According to GLLB-SC, trigonal ordered In0.25Ga0.75Se0.75S0.25 in #156 (under 3 GPa pressure) has a reciprocal of the direction-averaged inverse hole effective mass of 0.270 m_0.
According to PW91, tetragonal Hf2PbBaO6 in #123 (remark: doubtful) has a reciprocal of the direction-averaged inverse hole effective mass of 1.592 m_0.
According to DFT (PBEsol), YGaAlN3 in Imm2 (at 4 GPa) has a reciprocal of the direction-averaged inverse hole effective mass of 0.455 m_0.
According to LAK, tetragonal TlAlCdTe4 in #82 has a reciprocal of the direction-averaged inverse hole effective mass of 0.252 m_0.
At the DFT (PBE) level, β-pearl ash (remark: doubtful) shows a reciprocal of the direction-averaged inverse hole effective mass of 4.405 m_0.
At the DFT (PBE) level, Pb2SnTiO6 in Pmm2 (+1.6% biaxial strain in the (001) plane) (remark: doubtful) shows a reciprocal of the direction-averaged inverse hole effective mass of 0.676 m_0.
According to DFT (PBEsol), monoclinic Cu7AgO4 in #12 (+4.5% biaxial strain in (001), no Poisson relaxation) (remark: doubtful) has a reciprocal of the direction-averaged inverse hole effective mass of 0.767 m_0.
According to MS2, cubic ScLiAg2Cl6 in #225 has a reciprocal of the direction-averaged inverse hole effective mass of 1.392 m_0.
At the DFT (PBEsol) level, tetragonal NbBiSr2O6 in #87 (under 5 GPa pressure) shows a reciprocal of the direction-averaged inverse hole effective mass of 0.416 m_0.
At the r2SCAN+rVV10 level, tetragonal SnMgO2 in #99 shows a reciprocal of the direction-averaged inverse hole effective mass of 1.677 m_0.
At the r2SCAN meta-GGA level, HgBe3S2Se2 in Pmm2 (+2% biaxial strain in the (010) plane) shows a reciprocal of the direction-averaged inverse hole effective mass of 0.689 m_0, an energy relative to the unstrained structure of 7.292 meV/atom and an average in-plane stress (tensile positive) of 3.185 GPa.
At the DFT-LDA level, trigonal MgGe2ZrO5 in #156 shows a reciprocal of the direction-averaged inverse hole effective mass of 3.976 m_0.
At the r2SCAN+rVV10 level, monoclinic SnCoNa2O4 in #12 (biaxial ε∥ = -1%, (001) plane) (remark: doubtful) shows a reciprocal of the direction-averaged inverse hole effective mass of 5.804 m_0.
According to DFT (PBE), SnSiO4 in Pmn21 has a reciprocal of the direction-averaged inverse hole effective mass of 1.644 m_0.
According to WC, a sheet of Al4TeSe2S has a reciprocal of the direction-averaged inverse hole effective mass of 0.249 m_0.
At the DFT (PBEsol) level, rhombohedral ordered In0.8Al0.2P in #160 shows a reciprocal of the direction-averaged inverse hole effective mass of 0.161 m_0.
At the optB88-vdW level, As2TaNbO8 in Pm shows a reciprocal of the direction-averaged inverse hole effective mass of 2.121 m_0.
According to r2SCAN meta-GGA, InGaSeTe in R3m has a reciprocal of the direction-averaged inverse hole effective mass of 0.191 m_0.
According to r2SCAN meta-GGA, Zn4GeSiO8 in I-4 (+1% uniaxial strain along [110]) (remark: doubtful) has a reciprocal of the direction-averaged inverse hole effective mass of 2.721 m_0.
At the rev-vdW-DF2 level, orthorhombic ordered SnS0.5Se0.5 in #31 (biaxial ε∥ = +1.5%, (010) plane) shows a reciprocal of the direction-averaged inverse hole effective mass of 0.307 m_0, an energy relative to the unstrained structure of 2.735 meV/atom and an average in-plane stress (tensile positive) of 1.125 GPa.
According to DFT (PBE), cubic Ba2AlTaO6 (barium aluminum tantalate) in #225 (remark: doubtful) has a reciprocal of the direction-averaged inverse hole effective mass of 1.174 m_0.
According to DFT (PBEsol), tetragonal LiKO in #139 (remark: doubtful) has a reciprocal of the direction-averaged inverse hole effective mass of 3.734 m_0.
At the DFT (PBE) level, LuScTaNbO8 in P2 (+4.5% biaxial strain in the (010) plane) shows a reciprocal of the direction-averaged inverse hole effective mass of 1.926 m_0, an energy relative to the unstrained structure of 45.39 meV/atom and an average in-plane stress (tensile positive) of 12.71 GPa.
At the MS2 level, rhombohedral ordered In0.5Al0.5N in #160 (keeping the InGaN2 lattice) shows a reciprocal of the direction-averaged inverse hole effective mass of 0.306 m_0.